Simulation summary

rhombohedral ScIn2CrS6 (scandium indium chromium sulfide) (R3), neutral chromium antisite on the scandium site, 40 atoms per supercell, pure elements as reference
functional: HSE
remark: doubtful: it includes the strain energy of another functional's geometry
E_form: 3.09 eV

Cs2KZrOF5 (I4mm), neutral H interstitial, 30-atom cell, from the pure elements
functional: r²SCAN
E_form: 2.05 eV

tetragonal Ti2Mn2Ir2AlGe (P-4m2), neutral titanium vacancy defect (site 2 of 2), 32 atoms per supercell, pure elements as reference
functional: SevenNet-0 (machine-learned potential)
E_form: 1.74 eV

triclinic In3Ga4AsSb6 (P1), neutral arsenic antisite on the gallium site (site 1 of 4), 28 atoms per supercell, pure elements as reference
functional: HSE
remark: doubtful: it includes the strain energy of another functional's geometry
E_form: 1.67 eV

PtSe2Br2, neutral bromine vacancy defect in a sheet, 20 atoms per supercell, pure elements as reference
functional: r2SCAN+rVV10
remark: doubtful: it includes the strain energy of another functional's geometry
E_form: 1.61 eV

tetragonal LaZrGe (lanthanum zirconium germanide) (I4/mmm), neutral lanthanum vacancy defect, 30 atoms per supercell, pure elements as reference
functional: PET-OMAD-S (machine-learned potential)
E_form: 2.61 eV

InGaAsSb (Pmn21), neutral Sb-on-As antisite, 32-atom cell, from the pure elements
functional: DFT-LDA
remark: doubtful: it includes the strain energy of another functional's geometry
E_form: 0.13 eV

tetragonal Ru2Rh9Pt intermetallic (P4/mmm), neutral rhodium vacancy defect (site 3 of 4), 48 atoms per supercell, pure elements as reference
functional: r2SCAN+D3(BJ)
E_form: 2.31 eV

Y3NiAl3Ge2 (P31m), neutral Ge-on-Al antisite, 27-atom cell, from the pure elements
functional: HSE
remark: doubtful: it includes the strain energy of another functional's geometry
E_form: 0.34 eV

orthorhombic Ag2SnGeTe4 (Fmm2), neutral hydrogen interstitial, 32 atoms per supercell, pure elements as reference
functional: r²SCAN
E_form: 0.83 eV

AlB2-type BaGa2, neutral hydrogen interstitial, Ba-rich case, periodic cell with 24 atoms
functional: r²SCAN
E_form: -0.33 eV

orthorhombic ordered Hg0.5Zn0.5Te (Pna2_1), neutral zinc antisite on the mercury site, 32 atoms per supercell, pure elements as reference
functional: r2SCAN+rVV10
remark: doubtful: it includes the strain energy of another functional's geometry
E_form: -0.61 eV